Q: What does r2SCAN+rVV10 with independent particles and HSE06's gap, at 1550 nm give for NaCaBiSe₃ [Cm] (gap: HSE06, wavelength: 1550, thickness: 500)?
A: The refractive index n at 1550 nm (below the direct band gap) is 3.04 and the birefringence at 1550 nm (if below the direct band gap) is 0.481.

Q: What does a calculation of effective masses (r2SCAN on HSE06's structure, without spin-orbit coupling) give for In₂Al₂Sb₂O₇ [P-3m1]?
A: The mean hole effective mass mh* is 6.18 m_0, the electron DOS mass is 0.88 m_0, the smallest principal value of the conduction-band effective mass tensor is 0.51 m_0, the effective electron mass mn* in the direction of largest mass is 0.67 m_0, the energy separation to the next conduction band at the CBM is 1.08 eV and the hole density-of-states effective mass is 18.10 m_0.

Q: What does an independent-particle absorption spectrum (r2SCAN, shifted to HSE06's gap) give for Ge2ICl3 [Pm] (gap: HSE06, wavelength: 589, thickness: 500)?
A: The calculated optical absorption edge minus bandgap is 0.08 eV and the 589 nm birefringence is 0.896.

Q: What does r2SCAN meta-GGA give for Mo₅SiP₂ [I4/mcm]?
A: The Fermi velocity (RMS average) is 2.90 10⁵ m/s.

Q: What does HSE06 hybrid DFT give for barium metasilicate (BaSiO₃) [Cmc2₁]?
A: The calculated E_gap is 5.79 eV.

Task: estimate the r2SCAN+rVV10 result for BaTeI [P4/nmm].
Answer: magnetic moment per atom 0.00 μ_B/atom

Q: What does r2SCAN meta-GGA give for Sc₁₆O₂₁ [P-1]?
A: The formation enthalpy is -3.61 eV/atom.

Q: What does r2SCAN meta-GGA give for MgP4 [P21/c]?
A: The max(⟨me*⟩, ⟨mh*⟩) is 0.50 m_0.